Computed values

[r²SCAN+rVV10] short-circuited Rh(111)/Hf₀.₅Zr₀.₅O₂(111)/Rh(111) capacitor with the film in the ferroelectric Pca2_1 phase, 10 cation planes thick, ordered alloy, fcc Rh strained to fit the film, abrupt single-domain model, polarization counted from cubic fluorite, at the interface that the polarization points toward (remark: not checked against measurements): areal density of O(film)–Rh(electrode) contacts = 6.6 per nm², shortest contact distance between film O and electrode Rh atoms = 2.02 Å, ⟨d⟩ of O(film)–Rh(electrode) contacts = 2.06 Å, areal density of Zr(film)–Rh(electrode) contacts = 17.7 per nm², shortest contact distance between film Zr and electrode Rh atoms = 2.87 Å, ⟨d⟩ of Zr(film)–Rh(electrode) contacts = 3.36 Å